First-principles data

DFT-PBEsol predicts that Sr4SiGeO8 (space group F222) (+2.25% shear strain between [100] and [001]) (remark: without LO-TO splitting) has a highest Γ-point phonon frequency of 862 cm⁻¹.